LAK on r2SCAN geometries run on non-crystalline InGaZnO4, O atom (bonded to 2 In and 1 Ga; 3.53 Å from the defect) at an O vacancy (charge 0; the missing O was bonded to 2 In and 1 Zn; nearest metals In at 1.7 Å, In at 2.0 Å, Zn at 2.6 Å, Ga at 3.4 Å and Ga at 3.7 Å) (remark: such values missed their lab check; a learned potential made the glass) finished: ¹⁷O C_Q = 5.11 MHz